Computed values

Within r2SCAN with a full core hole, an O atom (neighbours Ga at 1.90 Å (which has 4 O), Ga at 1.92 Å (4 O), In at 2.08 Å (4 O); 2.44 Å from the defect) at an O vacancy (charge 0; the missing O was bonded to 3 Ga; nearest metals Ga at 1.4 Å, Ga at 1.7 Å, Ga at 2.0 Å, Ga at 3.3 Å and Ga at 3.7 Å) in amorphous In-Ga-Zn oxide (In:Ga:Zn = 1:4:1) (remark: such values missed their lab check; a learned potential made the glass; includes a lasting rearrangement of the glass) is found to have a chemical shift of the O K absorption edge onset vs. the same atom with the defect absent of 0.78 eV and a change in oxygen K-edge X-ray absorption centroid energy from that of the same atom without the defect of -0.64 eV.
rock salt ZnO with Se on 8.33% of the anion sites (Zn48O44Se4 supercell, cell shape and volume relaxed to zero stress) was studied in HSE06 on r2SCAN+rVV10 geometries (remark: the same calculation in r2SCAN+rVV10 missed its lab check), where its energy referenced to the wurtzite polymorph equals 330.6 meV per formula unit.
An F atom (bonded to C; one of 2 alike) of intact adsorbed CF2 on bare AlN(10-10) (coverage 1.08 per nm²) was studied in HSE06 ΔSCF on r2SCAN+rVV10 geometries (remark: its lab check passed, but had no case like this; at best metastable, as a reacted form is lower), where its F 1s BE (vs. E_vac of the adsorbate-free surface, one-point calibration to experiment) equals 690.61 eV.
the HF2⁻-induced splitting of the Si–N bond of the water-solvated silicon nitride cluster Si(NH2)2(OH)-NHSiH3 (plus 2 explicit H2O, etchant conc. 1 M, proceeding associatively) was studied in ωB97M-V/C-PCM//B3LYP-D4 (remark: this method missed its lab check; probably overstates the barrier, as another protonated group would leave first; ωB97M-V's Si-N barriers are far below those from measured etch rates), where its largest free energy barrier at 25 °C measured from the reactants or any preceding minimum equals 67.0 kJ/mol and its log10 of the Eyring rate constant per bond (s⁻¹) at 25 °C and 1 M etchant equals 1.1.
scission of the Sn-O bond of Sn(CH3)2(OH)-OSn(OH)2CH3 by OH⁻ in aqueous medium, with Sn(CH3)2(OH)-OSn(OH)2CH3 a cluster model of a tin-oxo resist (extra explicit H2O: 3, etchant: 1 mol/L, reaction type: hydrolysis) was studied in B3LYP-D4/C-PCM (remark: this method missed its lab check; rough, as its top isn't a saddle; the metal has fewer neighbors than in many solids, so may react far more easily than its film; the metal may hold too few waters; ωB97M-V's barriers on metals are below measured ones; forms with a further bridge, which can be much lower, were left out), where its Gibbs free energy at 25 °C of the upper point relative to the lower point (points taken from the ωB97M-V barrier) equals 13.6 kJ/mol.
a shorted capacitor of wurtzite Al0.67Sc0.33N (0001) on Pt(111) and under Pd(111) (8 cation planes thick, ordered alloy with zigzag chains of the rarer cation, fcc Pt and fcc Pd strained to fit the film, abrupt single-domain model) was studied in TASK on r2SCAN+rVV10 geometries (remark: not checked against measurements; such voltages were far off in lab checks, mostly with the wrong sign), where its built-in potential at zero displacement field (top minus bottom electron barrier) equals -0.08 V.
Within harmonic transition-state theory on optB88-vdW//rev-vdW-DF2, the reaction CNH2* → NH2* + C* on Al-terminated D023-ZrAl3(110) (remark: the same calculation in rev-vdW-DF2 missed its lab check on barriers) is found to have a log₁₀ of the forward rate constant k_f (s⁻¹) at 200 °C of 7.4, a log₁₀ of the forward rate constant k_f (s⁻¹) at 300 °C of 8.4, a log₁₀ of the forward rate constant k_f (s⁻¹) at 400 °C of 9.1 and a log₁₀(k_−1/s⁻¹), reverse step, per site with θ = 1 for each reacting adsorbate, T = 300 °C of -2.9.
An O atom (bonded to 3 Ga; to 4 Ga without the defect; 2.48 Å from the defect) at an O vacancy holding one H (charge +1; as H on metal; the missing O was bonded to 2 Ga and 1 Zn; nearest metals Ga at 1.6 Å, Zn at 1.9 Å, Ga at 2.1 Å, Zn at 3.4 Å and Zn at 3.7 Å) in amorphous oxide of Ga and Zn in the atomic ratio 2:1 was studied in r²SCAN (remark: such values missed their lab check; a learned potential made the glass), where its ¹⁷O NMR quadrupolar coupling parameter C_Q equals 4.05 MHz and its quadrupolar asymmetry parameter η_Q equals 0.42.